Simulation summary

TASK gives Ca2ZrTiO6 [P21/m] a calculated energy difference ΔE_g between the smallest direct and fundamental band gaps in TASK of 0.02 eV.